First-principles data

C9H9Br2CuN2 (space group C2/m) by r²SCAN+rVV10 → energy offset between the first and second valence bands 0.00 eV
Cs2ThBr6 (space group Fm-3m) by r²SCAN+rVV10 → energy offset between the first and second valence bands 0.00 eV
TlZrS2F (space group P21/m) by r2SCAN → energy offset between the first and second valence bands 0.46 eV
SrAl2O4 (space group P63) by r2SCAN → energy offset between the first and second valence bands 0.00 eV
YTa7O19 (space group P-6c2) by r2SCAN → energy offset between the first and second valence bands 0.00 eV
Rb2NaSc3F12 (space group R-3m) by r2SCAN → energy offset between the first and second valence bands 0.00 eV
Rb2BiNpO6 (space group Fm-3m) by r2SCAN → energy offset between the first and second valence bands 0.56 eV
Li2ZnH4 (space group Pnma) by r2SCAN → energy offset between the first and second valence bands 0.00 eV
weberite-type Ag2MgGaF7 by r2SCAN → energy offset between the first and second valence bands 0.00 eV
Rb2PbHgO4 (space group C2) by r2SCAN → energy offset between the first and second valence bands 0.38 eV
C6H14F2MoN2O4 (space group C2/c) by r²SCAN+rVV10 → energy offset between the first and second valence bands 0.00 eV
Ba3Te2O9 (space group R-3c) by r2SCAN → energy offset between the first and second valence bands 0.11 eV
PaBrCl4 (space group Pnnm) by r²SCAN+rVV10 → energy offset between the first and second valence bands 0.00 eV
BeS (space group R3m) by r2SCAN → energy offset between the first and second valence bands 0.00 eV
PbGa2O5 (space group Cmcm) by r2SCAN → energy offset between the first and second valence bands 0.00 eV
Cs2TlInCl6 (space group Fm-3m) by r²SCAN+rVV10 → energy offset between the first and second valence bands 1.22 eV
HfZr2Ni4Bi2Sb2 (space group I-42m) by r2SCAN → energy offset between the first and second valence bands 0.27 eV
C16H15CdClN2O2S (space group P-1) by r²SCAN+rVV10 → energy offset between the first and second valence bands 0.11 eV
Bi2Ge3Te6 (space group R-3m) by r²SCAN+rVV10 → energy offset between the first and second valence bands 0.07 eV
C10H6N2O4 (space group C2/c) by r²SCAN+rVV10 → energy offset between the first and second valence bands 0.00 eV
ScWN3 (space group P21/m) by r2SCAN → energy offset between the first and second valence bands 0.13 eV
Dy6TeO12 (space group R-3) by r2SCAN → energy offset between the first and second valence bands 0.00 eV
tetragonal AgI by r²SCAN+rVV10 → energy offset between the first and second valence bands 0.00 eV
AgGaAt4 (space group I-4) by r²SCAN+rVV10 → energy offset between the first and second valence bands 0.00 eV
Na2Ba2BiSb (space group P-6m2) by r²SCAN+rVV10 → energy offset between the first and second valence bands 0.33 eV
C4H2CsN3O4 (space group P21/c) by r²SCAN+rVV10 → energy offset between the first and second valence bands 0.00 eV
KAg2RhCl6 (space group R-3) by r²SCAN+rVV10 → energy offset between the first and second valence bands 0.00 eV
NaAlPo2 (space group I4/mcm) by r²SCAN+rVV10 → energy offset between the first and second valence bands 0.10 eV
Bi4V2O11 (space group Cm) by r2SCAN → energy offset between the first and second valence bands 0.34 eV
KIn2AcBr6 (space group R3) by r²SCAN+rVV10 → energy offset between the first and second valence bands 0.19 eV
LiCa2ScSe4 (space group P2/m) by r2SCAN → energy offset between the first and second valence bands 0.00 eV
Ga2Sn2S5 (space group Pna21) by r2SCAN → energy offset between the first and second valence bands 0.04 eV